{"compound": "Hf2PtSi2", "space_group": "P4/mbm", "system": "(100) surface, 9.5 Å film", "method": "HSE06", "work function [eV]": 3.58}
{"compound": "Fe₄Ge₂Yb(100) surface", "space_group": "P4₂/mnm", "system": "t_film = 3.5 Å", "method": "HSE03", "remark": "doubtful", "work function [eV]": 4.39}
{"compound": "AuGa₂Sc₃(110) surface", "space_group": "P4/mmm", "system": "t_film = 7.2 Å", "method": "HSE06", "work function [eV]": 3.98}
{"compound": "Nb₄Rh(112̄0) surface", "space_group": "R3̄m", "system": "t_film = 9.1 Å", "method": "r²SCAN", "work function [eV]": 4.39}
{"compound": "As₂LaPd₂Sr(112̄0) surface", "space_group": "P3̄m1", "system": "t_film = 4.3 Å", "method": "mTASK", "work function [eV]": 3.15}
{"compound": "AsNi₂Se₂", "space_group": "P6₃/mmc", "system": "2D sheet, 4 monolayers", "method": "SCAN+rVV10", "work function [eV]": 5.35}
{"compound": "AgBaMg(001) surface", "space_group": "Pnma", "system": "t_film = 9.0 Å", "method": "HSE12s", "work function [eV]": 2.19}
{"compound": "La₅Mg₆Sr", "system": "slab model of the (001) surface, ~8 Å thick ({110} of the parent cubic lattice), outermost La replaced by Lu", "method": "HSE06", "work function [eV]": 3.38}